With r2SCAN+U, we obtain for a disordered solid solution of Ta$_{2}$V$_{0.333}$Mg$_{0.667}$O$_{6}$ (P4$_{2}$/mnm, No. 136) a mean nearest neighbour distances (V–O) of 2.12 Å and a mean nearest neighbour distances (Mg–O) of 2.10 Å.

Calculations on substitutional Tm on the Cd site in CdMg$_{2}$Se$_{3}$ (Cc, No. 9) with HSE06 hybrid DFT (remark: 4f levels left out) yield a transition level above valence band (+1/0) of 2.84 eV and a transition level below conduction band (+1/0) of 0.05 eV.

With r2SCAN with HSE06 band edges, we obtain for substitutional Sb on the Ge site in orthorhombic barium digermanide (site 4c at 0.42 0.25 0.59) a transition level above valence band (+1/0) of 0.93 eV and a transition level below conduction band (+1/0) of 0.06 eV.

Calculations on substitutional Y on the Sr site in Sr$_{3}$O$_{5}$C (I4/mcm, No. 140) (site 8h at 0.18 0.68 0, in the growth that favours it most) with r2SCAN with HSE06 band edges yield a formation energy with Fermi level at valence band top (charge +1) of -1.80 eV, a formation energy with Fermi level at valence band top (charge 0) of 3.58 eV and a formation energy with Fermi level at valence band top (charge -1) of 9.79 eV.

With HSE06 on a learned potential's paths, we obtain for Y migration by the vacancy mechanism in cubic Y2O3 (Ia-3) (charge: 3, path: the easiest) a migration barrier of 2.44 eV.

With r2SCAN meta-GGA, we obtain for the (110) surface of Heusler Ni2ZrIn (Fm-3m) (ending in Ni2ZrIn over Ni2ZrIn) an outer atoms move out from slab middle (Ni) of -0.18 Å, an outer atoms move out from slab middle (In) of 0.11 Å and an outer atoms move out from slab middle (Zr) of 0.02 Å.

Calculations on a (100)-oriented SrSnP$_{2}$O$_{8}$ surface (C2/c, No. 15) (top layer half a plane of Sr, then O) with r2SCAN meta-GGA yield an outer atoms move out from slab middle (Sr) of -0.38 Å.

Calculations on the Mg-C pair (Mg$_{B}$–C$_{N}$) in hexagonal boron nitride with HSE06 hybrid DFT (remark: C_N–Mg_B(-2) has rearranged away from the named sites; shallow levels aren't counted) yield a lowest stable charge of -2 e.

Calculations on Mg on the Pd site in Pt$_{2}$PdMgO$_{6}$ (Cmmm, No. 65) (in equilibrium with the phases into which the crystal would decompose) with r2SCAN with HSE06 band edges yield a formation energy with Fermi level in mid gap of 1.00 eV.

Calculations on Ni on As's site in alpha-As2Te3 (C2/m) (site 4i at 0.29 0 0.86) with r2SCAN+rVV10 with HSE06 band edges yield a zero phonon line (hole capture at charge -1) of 0.42 eV, a relaxation energy (hole capture at charge -1) of 0.24 eV, a mean phonon energy (hole capture at charge -1) of 9 meV, a lower bound on the Huang Rhys factor (hole capture at charge -1) of 25.5 and a classical barrier to nonradiative capture (hole capture at charge -1) of 0.03 eV.

With r2SCAN meta-GGA, we obtain for a neutral O vacancy in Lu3ScO6 (R-3) (site 18f at 0.03 0.21 0.4, O-rich) a unrelaxed formation energy of 7.05 eV and a change of net moment of 0.0 μB.

With HSE06 hybrid DFT, we obtain for Ba on Rb's site in RbTmP4O12 (P21/c) (remark: 4f levels left out) a transition level above valence band (+1/-1) of 5.76 eV and a transition level below conduction band (+1/-1) of 1.82 eV.

Calculations on N on O's site in V2O5 (Pnma) (site 4c at 0.07 0.25 0.54, in equilibrium with the phases into which the crystal would decompose) with r2SCAN+rVV10 with HSE06 band edges (remark: further charges may be stable) yield a formation energy with Fermi level at valence band top (charge +3) of -1.72 eV, a formation energy with Fermi level at valence band top (charge +2) of -0.02 eV, a formation energy with Fermi level at valence band top (charge +1) of 2.12 eV, a formation energy with Fermi level at valence band top (charge 0) of 4.81 eV and a formation energy with Fermi level at valence band top (charge -1) of 6.96 eV.

With HSE06 hybrid DFT, we obtain for migration of the K interstitial in zinc-blende boron arsenide (q = +1) (remark: this method missed its lab check) a migration barrier (in all three dimensions) of 1.36 eV.

Calculations on Yb$_{2}$Te$_{5}$O$_{13}$ (P$\bar{1}$, No. 2) with r2SCAN+rVV10 yield a calculated layer band gap of 0.67 eV, a calculated layer least direct gap of 0.67 eV and a calculated layer band gap with spin-orbit coupling of 0.48 eV.

With r2SCAN+rVV10 with HSE06 band edges, we obtain for Fe replacing Zn in BiPSr2Zn (P21/m) a unpaired electrons (charge 0) of 4 and a unpaired electrons (charge -1) of 3.